First-principles data

## IrMg3 (space group P6_3cm, No. 185)
PBEsol + SOC results
plasma energy: 4.1 eV
root mean square Fermi speed: 0.56 ×10⁶ m/s
states of both spins at Fermi level: 0.37 per eV per atom
electron phonon coupling lambda: 0.22
transport electron phonon coupling: 0.22
phonon energy below which half of the transport coupling lies: 12 meV

## Pt2Ge (space group I4/mmm, No. 139)
r²SCAN results
plasma energy (a): 6.0 eV
plasma energy (c): 9.1 eV

## rock salt ScSe (space group Fm-3m, No. 225)
r²SCAN results
plasma energy: 6.0 eV
root mean square Fermi speed: 0.69 ×10⁶ m/s
states of both spins at Fermi level: 0.60 per eV per atom
electron phonon coupling lambda: 1.46
transport electron phonon coupling: 2.45
phonon energy below which half of the transport coupling lies: 8.4 meV

## Cu3Au-type Ir3Sc
PBEsol + SOC results
plasma energy: 5.7 eV
root mean square Fermi speed: 0.39 ×10⁶ m/s
states of both spins at Fermi level: 1.19 per eV per atom
electron phonon coupling lambda: 0.71
transport electron phonon coupling: 0.69
phonon energy below which half of the transport coupling lies: 15 meV

## GaPtDy (space group Pnma, No. 62)
r²SCAN results
plasma energy (a): 4.6 eV
plasma energy (b): 4.4 eV
plasma energy (c): 3.5 eV

## Sr3Pd2P4 (space group C2/m)
r²SCAN results
plasma energy: 3.2 eV
root mean square Fermi speed: 0.49 ×10⁶ m/s
coupling weighted logarithmic mean phonon energy: 15 meV
coupling weighted root mean square phonon energy: 19 meV
lambda times mean square phonon energy: 230 meV²
phonon energy below which half of lambda lies: 15 meV

## RuYSi (space group Pnma, No. 62)
r²SCAN results
plasma energy (a): 2.0 eV
plasma energy (b): 3.7 eV
plasma energy (c): 2.9 eV

## ω-Zr
r²SCAN results
plasma energy (a): 4.0 eV
plasma energy (c): 4.0 eV

## A15 Cr
r²SCAN results
plasma energy: 3.8 eV
root mean square Fermi speed: 0.38 ×10⁶ m/s
coupling weighted logarithmic mean phonon energy: 29 meV
coupling weighted root mean square phonon energy: 31 meV
lambda times mean square phonon energy: 270 meV²
phonon energy below which half of lambda lies: 31 meV

## BiBa2Sb2 (space group Immm, No. 71)
PBEsol + SOC results
plasma energy: 3.3 eV
root mean square Fermi speed: 0.61 ×10⁶ m/s
coupling weighted logarithmic mean phonon energy: 7.2 meV
coupling weighted root mean square phonon energy: 8.4 meV
lambda times mean square phonon energy: 58 meV²
phonon energy below which half of lambda lies: 7.2 meV

## InRhPr (space group P-62m, No. 189)
r²SCAN results
plasma energy (a): 2.9 eV
plasma energy (c): 4.2 eV

## AgSe2 (space group Pnnm, No. 58)
r²SCAN results
plasma energy (a): 5.1 eV
plasma energy (b): 4.1 eV
plasma energy (c): 4.4 eV